{"compound": "Rh6Al7", "space_group": "R-3m", "method": "r2SCAN meta-GGA", "E_f [eV per atom]": -1.1}
{"compound": "KCoF4", "space_group": "Cmcm", "method": "r2SCAN+U", "max. atomic moment [μB]": 3.05, "net magnetization [T]": 0.00, "E(lowest non-FM order) − E(FM) [meV per magnetic atom]": -126}
{"compound": "GdAuPb", "space_group": "F-43m", "method": "r2SCAN meta-GGA", "incompressibility [GPa]": 77}
{"compound": "Mg2B2O5", "space_group": "P-1", "method": "DD-r2SCANH", "E_g^dir − E_g (DD-r2SCANH) [eV]": 0.10}
{"compound": "BaMgHgAs2", "space_group": "I-4m2", "method": "HSE06 hybrid DFT", "theoretical E_g [eV]": 0.5}
{"compound": "CsTlCdBr4", "space_group": "Ama2", "method": "DFT (PBE)", "net spin moment [Bohr magnetons per atom]": 0.0}
{"compound": "AlSiTe", "space_group": "R-3m", "method": "r2SCAN+rVV10", "theoretical E_g [eV]": 1.1}
{"compound": "Ni2PtO4", "space_group": "Cmmm", "method": "r2SCAN+U", "E(lowest non-FM order) − E(FM) [meV per magnetic atom]": -84}